Calculated properties

formula, symmetry, functional, lowest zone-centre optic mode frequency (negative when imaginary) [cm^-1]
YTiZr6Cu4, I4mm, MACE-MPA-0 (machine-learned potential), 33.85
LiLuPtGe, F-43m, r2SCAN meta-GGA, 125.0